Compound  Space group  System  Functional  Result  experimental value
V4Se7S  P3m1, No. 156  ISPIN = 1  rVV10  calculated band-gap energy 0.00 eV  -
C12H7NO3  P-1  at 2 GPa  HSE06+D3  calculated band-gap energy 2.75 eV  -
PtRuF6  P312, No. 149  -  r2SCAN meta-GGA  atomic volume 11.9 A^3/atom  -
Mg7MnO8  P4/mmm, No. 123  -  DFT (PBEsol)  reflectivity at 589 nm 9.480 %; refractive index at a wavelength of 589 nm 1.890; optical extinction coefficient at a wavelength of 589 nm 0.002; refractive index at a wavelength of 193 nm 2.005; optical extinction coefficient at a wavelength of 193 nm 0.491  -
SbGaO2S  P4mm, No. 99  -  DFT (PBEsol)  atomic volume 15.3 A^3/atom  -
MoNi4  R-3m, No. 166  cell parameters taken from MoPd4  EAM (force field)  isotropic shear modulus μ (Hill approximation) 15.72 GPa; Young's modulus (Voigt–Reuss–Hill average) 43.75 GPa; single-crystal elastic constant C11 100.8 GPa; single-crystal elastic constant C12 59.41 GPa; single-crystal elastic constant C13 47.60 GPa; single-crystal elastic constant C33 95.63 GPa  Ni0.8Mo0.2 (alloy, Fm-3m): Young's modulus 189 GPa (film, electrodeposited, 29 wt% Mo, about 6 nm grains, nanoindentation)
ScTlTe3  Cmc21, No. 36  -  r2SCAN+D3(BJ)  E_form -0.75 eV per atom  -
B7NP6  I-4m2, No. 119  (001) biaxial strain, ε = -1.5%  r2SCAN-L  electron effective mass 0.35 mₑ  -